Computed values

Within optB88-vdW//rev-vdW-DF2, Ru(acac)3 adsorbed on Al-terminated RuAl(100) precovered with 22.3 Ru per nm² (1.61 nm² cell, acac: acetylacetonate) (remark: the same calculation in rev-vdW-DF2 missed its lab check on clean surfaces; the search may have missed a lower arrangement of the layer; it binds differently on the clean surface) is found to have a change in adsorption energy relative to the clean surface (positive = weaker binding) of -3.33 eV. A C atom (in C6H18N3Ta; bonded to 3 H and N; one of 6 alike) of the adsorbed product of the step O-H* + O-Ta(NMe2)4* → (O)2Ta(NMe2)3* + HNMe2 (earlier: Ta(NMe2)5 binds at O-H and loses NMe2 as HNMe2) on hydroxylated hexagonal La2O3(0001), with 10.0 OH per nm² (coverage 0.83 per nm²) was studied in r2SCAN+rVV10 (remark: one of several forms of this termination; the surface is metastable, as it has a lower form; the product may have lower forms), where its shortest C–H bond length equals 1.09 Å, its largest bonded C–H distance equals 1.11 Å, its d_C-N equals 1.45 Å and its perpendicular height above the outermost heavy atom of the adsorbate-free substrate equals 3.0 Å. Within HSE06 ΔSCF on r2SCAN geometries, an In atom (with a share of the trapped electrons; neighbours O at 2.04, 2.10, 2.29 and 2.36 Å; nearest metal In at 2.66 Å; 2.27 Å from the defect) at an O vacancy (charge 0; the missing O was bonded to 3 In; nearest metals In at 1.5 Å, In at 2.3 Å, In at 2.8 Å, In at 3.8 Å and In at 3.9 Å) in In-Ga-Zn oxide (amorphous, 4:1:1 metal atomic ratio) (remark: not checked against measurements; a learned potential made the glass; includes a lasting rearrangement of the glass) is found to have a ΔBE(In 3d) relative to the In mean in the defect-free film of 0.11 eV. the aqueous cleavage of the Si-O bond of Si(OSiH3)2(OH)-OH (a cluster model of SiO2) by H2PO4⁻ (3 further explicit waters, etchant at 1 mol/L, associative path) was studied in r2SCAN-D4/SMD//B3LYP-D4 (remark: this method missed its lab check), where its ΔG of the product complex vs. separated reactants (25 °C) equals 0.7 kJ mol⁻¹. Within HSE06 ΔSCF on r2SCAN geometries, Sn on Zn's site in zinc-blende ZnSe (F-43m) (charge +2, atom: Sn with 4 Se at 2.56 Å, part of the defect) (remark: such values missed their lab check, which had only other elements) is found to have a Sn 3d core-level binding energy shift relative to substitutional Sn on the Zn site in charge state 0 of 2.19 eV. A Tc atom occupying an Al lattice site in alpha-Al2O3 (μ_tot(q = +3) = 1 μB, μ_tot(q = +2) = 2 μB) was studied in HISS, where its ΔQ in the one-dimensional configuration coordinate diagram (+3/+2) equals 1.19 amu^½ Å and its largest single-atom relaxation between charge states +3 and +2 equals 0.13 Å. Within LAK on r2SCAN geometries, an O atom (bonded to 1 In, 1 Ga and 1 Zn; 2.64 Å from the defect) at an O vacancy holding two H (charge 0; as two H on metals; the missing O was bonded to 1 In, 1 Ga and 2 Zn; nearest metals Zn at 1.9 Å, Zn at 2.0 Å, In at 2.2 Å, Ga at 2.3 Å and Ga at 3.6 Å) in In-Ga-Zn oxide (amorphous, 1:4:1 metal atomic ratio) (remark: such values missed their lab check; a learned potential made the glass; includes a lasting rearrangement of the glass) is found to have a NQCC C_Q for ¹⁷O of 3.69 MHz. Within optB86b-vdW on r2SCAN geometries, a Mn atom occupying a vanadium lattice site in VN (#187) (chemical potentials bounded by the elemental phases or spontaneous vacancy formation, competing compounds not considered) (remark: not checked against measurements) is found to have a solution energy of Mn under V-rich conditions, relative to bulk Mn of 1.96 eV and a solution energy of Mn under N-rich conditions, relative to bulk Mn of -0.78 eV. a W(311) slab (#229) (off-cut from (211), not reconstructed) was studied in DFT (PBEsol) (remark: not checked against measurements), where its vacuum work function equals 4.18 eV. Experiment gives it a work function of 4.55 eV ((311) face, 300 K, thermionic electron beam method). gaseous Ni(EtCp)H (name: (ethylcyclopentadienyl)hydridonickel) was studied in CCSD(T)//ωB97X-D3(BJ) (remark: not checked against measurements; spin-contaminated), where its adiabatic ionization potential equals 7.46 eV. H-terminated Ge(110) (one H per top Ge atom) with 6.6 H per nm² replaced by Cl (1.36 nm² surface cell) was studied in r2SCAN+rVV10 (remark: this method missed its lab check on level shifts), where its E_vac(modified) − E_vac(unmodified), each relative to the potential deep in the slab equals 1.57 eV. The reaction NH2(g) + H* → NH3(g) (abstraction by a radical) at a surface N atom on H-covered AlN(000-1) (one top atom in four left bare, the rest capped with H, 1.00 nm² cell) was studied in r2SCAN+rVV10 (remark: its k-points omit Γ, so the gap may be too wide), where its vacuum-referenced highest occupied level of the unreacted slab equals -4.28 eV, its slab ε_LUMO referenced to the vacuum level (before reaction) equals -0.69 eV and its vacuum-aligned highest occupied eigenvalue of the slab in the final state without any gas-phase product equals -4.45 eV. Ti(0001) with one top-layer Ti atom replaced by Cu was studied in rev-vdW-DF2 (remark: magnetic, but relaxed without spin), where its vertical position of Cu above the clean surface's outermost atoms equals -0.04 Å, its Cu displacement from the ideal lattice site equals 0.04 Å, its Cu–Ti nearest-neighbour distance equals 2.69 Å, its Bader effective charge of Cu equals -1.10 e and its maximum host-atom displacement equals 0.11 Å. solid Ga(C4H10NO)(tBu)2 (C4H10NO has SMILES CNCCC[O-]) (molecular crystal, space group Pbcn, 8 formula units per primitive cell) was studied in r2SCAN-D4//rev-vdW-DF2 (remark: the same calculation in rev-vdW-DF2 missed its lab check on differences between like compounds), where its static sublimation energy without vibrational contributions equals 112.1 kJ mol⁻¹, its Δ_subH at 298 K (approximated by static Δ_subE − 2RT) equals 107.1 kJ mol⁻¹ and its D4 London dispersion contribution to the sublimation energy (no vibrations) equals 59.4 kJ mol⁻¹. A Cu atom occupying a Zn lattice site next to a Na atom occupying a Zn lattice site in wurtzite ZnO (charge -1, spin 1/2, about Cs symmetry, nucleus: Na with 4 O at 2.18 to 2.22 Å, part of the defect, 3.11 Å from the atom with the most spin) was studied in HSE06 hybrid DFT, where its ²³Na nuclear quadrupole coupling constant equals -0.40 MHz and its spin-up minus spin-down electron count in the atom's Voronoi cell equals 0.001 electrons. Within DFT (PBEsol), cleavage fracture on a (0001) plane decorated with Bi_Co substitutional defects in Co (#194) (Bi areal density 4.78 nm⁻², i.e. 1 per 4 in-plane primitive cells, uncharged cell, interlayer spacing 1.98 Å at the cut) (remark: not checked against measurements) is found to have an energy per unit cross-sectional area to cleave into two relaxed surfaces of 2.20 J/m2. Within HSE06 on r2SCAN geometries, crystalline GaAlAs2 (P-4m2) with 6.8×10²⁰ cm⁻³ of Zn impurities at 6.25% Ga-site occupancy (periodically doped ordered alloy, neutral impurities, r2SCAN cell parameters from before doping, excluding SOC) (remark: not checked against measurements) is found to have a position of the Γ conduction-band minimum relative to Ec before doping of 0.051 eV, a shift of the Γ-point conduction band valley relative to EC after doping of 0.009 eV, a Γ→M conduction valley energy at fraction 0.94 relative to the conduction band edge (undoped host) of 0.254 eV and a change on doping of the conduction-band valley energy at 0.94 from Γ to M relative to EC of -0.011 eV. gaseous ReO(NH2) (name: amidooxorhenium) was studied in binary-encounter-Bethe (BEB) theory on G0W0 levels//ωB97X-D3(BJ) (remark: not checked against measurements), where its total electron impact ionisation cross-section at 50 eV equals 10.0 Å², its total electron impact ionisation cross-section at 70 eV equals 10.5 Å², its total electron impact ionisation cross-section at 100 eV equals 10.2 Å², its total electron impact ionisation cross-section at 200 eV equals 8.24 Å², its total electron impact ionisation cross-section at 500 eV equals 4.93 Å² and its total electron impact ionisation cross-section at 1000 eV equals 3.01 Å². The etch step *PH2 + *PH → *P + PH3(g) (PH3 forming from PH2 and a neighbouring PH; once the site has reacted with 3 HBr) on clean InP(110) surface (1.47 nm² surface cell) was studied in HSE06-D3(BJ)//r2SCAN+rVV10 (remark: not checked against measurements; other bonds change too; the initial surface may have a lower form; the reference surface relaxed to a lower form), where its reaction energy to the separated products equals 1.94 eV and its reaction energy to separated products at the most favourable site found equals 1.16 eV. A vanadium atom occupying a Si lattice site next to interstitial C in 4H-SiC (lowest-energy structure taken separately for each charge) was studied in DD-r2SCAN (remark: not checked against measurements), where its relaxation volume of the defect with charge -1, electron chemical potential at the VBM equals 13.9 Å^3, its relaxation volume in charge state -1 with the Fermi level at the conduction band minimum equals 13.4 Å^3, its change in formation energy per unit tensile biaxial strain in the (001) plane for charge state -1 with the Fermi level at the valence band maximum equals -168 meV/% and its rate of change of formation energy with axial tensile strain, stress applied along [100] only, charge -1, electron chemical potential at the valence band maximum equals -67 meV/%. Within LAK on r2SCAN geometries, an O atom (bonded to 3 In and 1 Ga; 2.94 Å from the defect) at interstitial H (charge -1; as H on metal; nearest metals Zn at 1.6 Å, In at 1.9 Å, In at 3.0 Å, In at 3.4 Å and In at 3.5 Å) in In-Ga-Zn oxide (amorphous, 3:1:1 metal atomic ratio) (remark: such values missed their lab check; a learned potential made the glass; usually not the lowest form at this charge) is found to have a NQCC C_Q for ¹⁷O of -1.48 MHz. Within harmonic transition-state theory on optB88-vdW//rev-vdW-DF2, the bond-breaking step MoOCl3* → MoOCl2* + Cl* on oxygen-precovered molybdenum (110), 10.7 O nm⁻² (surface cell area 1.12 nm²) (remark: the same calculation in rev-vdW-DF2 missed its lab check on clean surfaces' barriers; the layer has a lower arrangement that the search missed; the layer rearranges into a higher form than its reference, and a lower one may exist; may be too fast, as any rise to the separated fragments isn't counted) is found to have a log₁₀ of the reaction probability per gas-surface collision at 300 °C, without blocking by the layer of 0.0. a short-circuited Ru(0001)/ZrO2(111)/Ru(0001) capacitor with a polar Pca2_1 film (6 cation planes thick, hcp Ru strained to fit the film, abrupt single-domain model, polarization counted from cubic fluorite, with 1 O removed for each outermost cation at its top interface, polarized away from the top interface) was studied in r2SCAN+rVV10 (remark: not checked against measurements), where its polarisation along the film normal at mid-thickness as a proportion of its bulk value equals 120 %. N substituting for O near the a-HfO2/a-InGaZn4O7 interface (a-InGaZn4O7 side, 6.5 Å from interface 2, local coordination 1 Ga + 1 In + 2 Zn) was studied in HSE06 hybrid DFT (remark: one site in one model; this method missed its lab check), where its isotropic HFCC (14N) of the atom with the largest spin population, charge state 0 equals 26.2 MHz.